{"compound": "Nb2W3", "space_group": "No. 69", "method": "DFT-PBEsol", "atomic volume [A^3/atom]": 16}
{"compound": "InFe3O6", "space_group": "No. 146", "method": "DFT-PBEsol", "remark": "doubtful", "electron band mass [mₑ]": 3.50}